When NiPtBe2 in Fm-3m is calculated with r2SCAN, the shear modulus is 69 GPa and the Young's modulus is 187 GPa. When monoclinic lithium yttrium iodide (Li3YI6) in C2 is calculated with r2SCAN, the shear modulus is 8 GPa and the Young's modulus is 20 GPa. We ran r2SCAN on monoclinic Ta-Ir-Al compound Ta2IrAl3 in Pm and found that its shear modulus is 124 GPa and its Young's modulus is 310 GPa. We ran r²SCAN+U on triclinic Fe11Ti(PO4)8 in P-1 and found that its shear modulus is 45 GPa and its Young's modulus is 118 GPa. When LuPaO4 in P4/mmm is calculated with r2SCAN, the shear modulus is 95 GPa and the Young's modulus is 249 GPa. We ran r2SCAN on rhombohedral Si4BC4P in R3m and found that its shear modulus is 192 GPa and its Young's modulus is 442 GPa. We ran r2SCAN on tetragonal indium molybdenum oxide (In31MoO32) in P4mm and found that its shear modulus is 27 GPa and its Young's modulus is 74 GPa. We ran PBEsol on cubic Ti4Ta7WRe3Al in Fm-3m and found that its shear modulus is 47 GPa and its Young's modulus is 131 GPa. We ran r²SCAN+rVV10 on rhombohedral CdIn4P4Se in R3m and found that its shear modulus is 29 GPa and its Young's modulus is 76 GPa. When tetragonal Hf-Zr-Al compound Hf2ZrAl in I4/mmm is calculated with r2SCAN, the shear modulus is 56 GPa and the Young's modulus is 143 GPa. We ran r2SCAN on tetragonal Ti-Co-Ga compound TiCo7Ga16 in I4/mmm and found that its shear modulus is 58 GPa and its Young's modulus is 149 GPa. When hexagonal actinium zirconium nitride (AcZr2N3) in P63mc is calculated with r2SCAN, the shear modulus is 118 GPa and the Young's modulus is 295 GPa. We ran r²SCAN+rVV10 on trigonal sodium scandium sulfide (Na2Sc4S5) in P-3m1 and found that its shear modulus is 19 GPa and its Young's modulus is 51 GPa. When Co3NiRh4Ga8 in Pm-3m is calculated with r2SCAN, the shear modulus is 63 GPa and the Young's modulus is 170 GPa. We ran r²SCAN+rVV10 on orthorhombic lanthanum iridium silicide (La2IrSi3) in Fddd and found that its shear modulus is 61 GPa and its Young's modulus is 154 GPa. When BaYCuTe2Se in Cmcm is calculated with r²SCAN+rVV10, the shear modulus is 30 GPa and the Young's modulus is 74 GPa. We ran r2SCAN on tetragonal magnesium platinum oxide (Mg2PtO4) in I-42d and found that its shear modulus is 64 GPa and its Young's modulus is 169 GPa. When hexagonal LiTa3Si6N12 in P63/mcm is calculated with r2SCAN, the shear modulus is 74 GPa and the Young's modulus is 183 GPa. When tetragonal lithium thallium iodide (LiTlI4) in I-4 is calculated with r²SCAN+rVV10, the shear modulus is 5 GPa and the Young's modulus is 13 GPa. We ran r²SCAN+rVV10 on trigonal AlSiCN in P3m1 and found that its shear modulus is 157 GPa and its Young's modulus is 380 GPa. We ran r2SCAN on tetragonal V-Fe-Ru-Al compound VFeRuAl in P4/nmm and found that its shear modulus is 149 GPa and its Young's modulus is 371 GPa. When orthorhombic Mn-Ir-Ga compound MnIr3Ga2 in Immm is calculated with r2SCAN, the shear modulus is 101 GPa and the Young's modulus is 265 GPa. We ran r2SCAN on cubic lanthanum tungsten nitride (La6WN8) in Fm-3m and found that its shear modulus is 74 GPa and its Young's modulus is 188 GPa. We ran r2SCAN on cubic titanium cobalt silicide (Ti4Co7Si4) in P-43m and found that its shear modulus is 110 GPa and its Young's modulus is 281 GPa.